Computed values

We ran rev-vdW-DF2 on rhombohedral Hf2PtSe6 (space group R-3) and found that its C33 is 33.18 GPa, its C44 is 10.01 GPa and its Hill-averaged Poisson ratio is 0.275.
When rhombohedral YInS2 (space group R-3m) is calculated with PBEsol, the C33 is 93.11 GPa, the C44 is 26.72 GPa, the Hill-averaged Poisson ratio is 0.260, the polycrystalline P-wave velocity is 4.320 km/s, the polycrystalline shear wave velocity is 2.460 km/s and the θD from the mean sound velocity is 280.3 K.
We ran rVV10 on trigonal TaWS2Se2 (space group P-3m1) and found that its C33 is 62.28 GPa, its C44 is 10.37 GPa and its Hill-averaged Poisson ratio is 0.267.
When ZnGeAs2 (I-42d) is measured, the transverse speed of sound is 2.73 km/s and the Debye temperature is 263 K (from elastic constants). We ran vdW-DF on tetragonal ZnGeAs2 (space group P-4m2) and found that its C33 is 78.99 GPa, its C44 is 39.15 GPa, its Hill-averaged Poisson ratio is 0.247, its polycrystalline P-wave velocity is 4.376 km/s, its polycrystalline shear wave velocity is 2.535 km/s and its θD from the mean sound velocity is 284.3 K.
When hexagonal Cd4ZnGaN2 (space group P-6m2) (with the lattice vectors of Co4ZnGaN2) is calculated with r2SCAN, the C33 is 843.8 GPa, the C44 is 205.0 GPa and the Hill-averaged Poisson ratio is 0.438.
When hexagonal ScNbNi4Al2 (space group P-6m2) is calculated with r2SCAN, the C33 is 239.6 GPa, the C44 is 54.18 GPa, the Hill-averaged Poisson ratio is 0.315, the polycrystalline P-wave velocity is 6.162 km/s, the polycrystalline shear wave velocity is 3.204 km/s and the θD from the mean sound velocity is 444.2 K.
When tetragonal Ta2Co (space group I4/mcm) is calculated with PBEsol, the C33 is 398.7 GPa, the C44 is 81.25 GPa, the Hill-averaged Poisson ratio is 0.342, the polycrystalline P-wave velocity is 4.779 km/s, the polycrystalline shear wave velocity is 2.341 km/s and the θD from the mean sound velocity is 317.0 K.
We ran r2SCAN on hexagonal HfZrSbP (space group P-6m2) and found that its C33 is 213.2 GPa, its C44 is 115.6 GPa, its Hill-averaged Poisson ratio is 0.250, its polycrystalline P-wave velocity is 5.163 km/s, its polycrystalline shear wave velocity is 2.979 km/s and its θD from the mean sound velocity is 357.4 K.
We ran PBEsol on tetragonal Pt8Li (space group I4/mmm) and found that its C33 is 346.7 GPa, its C44 is 125.1 GPa, its Hill-averaged Poisson ratio is 0.325, its polycrystalline P-wave velocity is 4.426 km/s, its polycrystalline shear wave velocity is 2.253 km/s and its θD from the mean sound velocity is 307.7 K.
We ran PBEsol on trigonal NbZrInC (space group P-3m1) and found that its C33 is 257.5 GPa, its C44 is 97.78 GPa, its Hill-averaged Poisson ratio is 0.229, its polycrystalline P-wave velocity is 6.026 km/s, its polycrystalline shear wave velocity is 3.573 km/s and its θD from the mean sound velocity is 461.5 K.
When trigonal In2GaAlP4 (space group P3m1) is calculated with PBEsol, the C33 is 156.1 GPa, the C44 is 30.59 GPa, the Hill-averaged Poisson ratio is 0.283, the calculated Vickers hardness (empirical relation) is 5.702 GPa, the polycrystalline P-wave velocity is 5.513 km/s and the polycrystalline shear wave velocity is 3.033 km/s.
We ran PBEsol on Co2AlCu (space group P4mm) and found that its C33 is 191.6 GPa, its C44 is 147.5 GPa, its Hill-averaged Poisson ratio is 0.317, its polycrystalline P-wave velocity is 6.054 km/s, its polycrystalline shear wave velocity is 3.136 km/s and its θD from the mean sound velocity is 464.9 K.
We ran HSE06 on Cs2AgSnBr5Cl (space group I4mm) and found that its C33 is 36.17 GPa, its C44 is 9.09 GPa, its Hill-averaged Poisson ratio is 0.320, its polycrystalline P-wave velocity is 2.844 km/s, its polycrystalline shear wave velocity is 1.463 km/s and its θD from the mean sound velocity is 150.0 K.
When hexagonal Mg2PdAl (space group P6_3/mmc) is calculated with r2SCAN, the C33 is 121.3 GPa, the C44 is 49.07 GPa, the Hill-averaged Poisson ratio is 0.258, the polycrystalline P-wave velocity is 5.852 km/s, the polycrystalline shear wave velocity is 3.341 km/s and the θD from the mean sound velocity is 421.8 K.
We ran PBEsol on Mg5NiIn (space group P4/mmm) and found that its C33 is 74.33 GPa, its C44 is 35.92 GPa, its Hill-averaged Poisson ratio is 0.251, its polycrystalline P-wave velocity is 5.143 km/s, its polycrystalline shear wave velocity is 2.964 km/s and its θD from the mean sound velocity is 359.9 K.
When La2RhCuB2N2 (space group P-4m2) is calculated with PBEsol, the C33 is 262.0 GPa, the C44 is 68.87 GPa, the Hill-averaged Poisson ratio is 0.312, the polycrystalline P-wave velocity is 5.818 km/s, the polycrystalline shear wave velocity is 3.040 km/s and the θD from the mean sound velocity is 426.4 K.